DFT results

crystal, system, functional, remark, result
dissociative electron attachment to gas-phase InCl2(PH3) producing InCl2⁻ and PH3, -, PBE0-D3(BJ)//ωB97X-D3(BJ), not checked against measurements, thermochemical threshold energy at 0 K -2.73 eV
"clean (010) face of orthorhombic NiSi (Pnma, shortest axis b)", "Cl atom (bonded to Si of the surface) of reacted SiCl4 (split into Cl3Si (on Ni and Si) and Cl (on Si)), surface concentration Γ = 0.89 nm⁻²", r2SCAN+rVV10, "the thin slab distorts; the surface is metastable, as it has a lower form; other products may be lower", bond length Cl-Si (to the surface) 2.09 Å; height above the adsorbate-free surface's top heavy atom 2.0 Å
gaseous [InH3]2, -, PBE0-D3(BJ), -, dipole moment 0.00 D; HOMO energy -8.41 eV; calculated HOMO-LUMO gap 7.06 eV; zero-point energy 99.9 kJ/mol; standard entropy at 298 K 321 J/(mol K); harmonic wavenumber of the strongest infrared band 1219 cm-1
*OSiO → *SiO + *O over Ir(111), -, rev-vdW-DF2, this method missed its lab check, activation barrier from the adsorbed reactant 0.97 eV
product complex for CH3CH2OH + Si(O)(OSiH3)3 → CH3CHOH + Si(OH)(OSiH3)3 in the gas phase, "doublet; second reactant: a molecular model of a non-bridging oxygen, which is an Si-O radical; surface modeled: silica", ωB97X-D3(BJ), -, entropy at 298 K and 1 bar relative to the separated reactants -180.4 J/(mol K); total Hirshfeld charge on the first reactant's atoms 0.23 e; net spin population on the first reactant's atoms 0.96
gas-phase dissociative electron attachment e⁻ + MoCp2(OMe)2 → MoCp2(OMe)⁻ + OCH3, -, PBE0-D3(BJ)//ωB97X-D3(BJ), not checked against measurements, thermochemical threshold energy at 0 K 1.43 eV
In on Te's site in free-standing monolayer 2H-MoTe2, -, dielectric-dependent range-separated hybrid r2SCAN, -, most stable charge with Fermi level in mid gap 0.00 e; highest stable charge 1 e; lowest stable charge -1 e
pair of neutral Mg and Co atoms in vacuum, "zero of energy at infinitely separated atoms, lowest electronic state obtained", scalar-relativistic ωB97M-V, not checked against measurements, interaction energy (0.45 Å apart) 876.7 eV; interaction energy (0.5 Å apart) 643.0 eV; interaction energy (0.6 Å apart) 370.3 eV; interaction energy (0.7 Å apart) 227.8 eV; interaction energy (0.8 Å apart) 141.5 eV; interaction energy (0.9 Å apart) 86.72 eV
OH-terminated amorphous SiO2 (4.1 OH nm⁻²), "Si atom (in C7H8OSi; bonded to O and C, and to 2 O of the surface) of the adsorbed product of the step O-H* + O-SiPh(OMe)2* → (O)2SiPh(OMe)* + MeOH (earlier: SiPh(OMe)3 binds at O-H and loses OMe as MeOH), surface concentration Γ = 0.69 nm⁻²", r2SCAN+rVV10, "one small patch, and a learned potential made the glass; the surface is metastable, as it has a lower form; the product may have lower forms", bond length Si-O 1.63 Å; bond length Si-C 1.84 Å; shortest bond length Si-O (to the surface) 1.63 Å; longest bond length Si-O (to the surface) 1.66 Å; height above the adsorbate-free surface's top heavy atom 0.5 Å
substitutional Na on the Ti site in amorphous TiSi, site-averaged, PBEsol on r2SCAN geometries, not checked against measurements; a learned potential made the glass; only 1 site gave a value; sites were chosen for an easy hop of the host's atom, activation energy of the vacancy hop relative to Ti's own (barrier difference less binding) -0.91 eV
OH-terminated amorphous InGaZnO4 (6.9 OH nm⁻²), "C atom (in CO; bonded to O, and to O and In of the surface) of reacted CO (turned into CHO2 (with OH from the slab, on In and Zn)), surface concentration Γ = 0.86 nm⁻²", r2SCAN ΔSCF on r2SCAN+rVV10 geometries, "not checked against measurements; one small patch, and a learned potential made the glass; the surface is metastable, as it has a lower form; other products may be lower", initial-state part of the C 1s shift (relative to C bonded to O in gaseous CO) 0.72 eV
Ru(EtCp) adsorbed on Al-terminated RuAl(100), -, rev-vdW-DF2, -, net Bader charge on the adsorbate -1.84 e; work function change on adsorption (one adsorbate per 1.07 nm²) 0.10 eV; highest harmonic wavenumber of the adsorbate 3145 cm-1